Crystal  Method  Remark  Result
Ru adatom on freestanding h-BN (monolayer) with a four-atom pore, made by removing one N and its three neighbours, with all 6 rim atoms replaced by O  RPBE on r²SCAN+rVV10 geometries  not checked against measurements; the top is a crossing of two electronic states; assumes that the spin changes freely  penetration barrier through the sheet from the landing site 1.11 eV
surface reaction CNH2_ads → CNH_ads + H_ads on Al3Sc(111), Al/Sc termination  rev-vdW-DF2  -  N-H bond length in the transition state (breaking bond) 1.51 Å; imaginary frequency of the transition state (magnitude, rigid slab) 1273 cm-1; net Bader charge of the adsorbate at the transition state -1.88 e; ZPE(TS) − ZPE(reactant state) -0.24 eV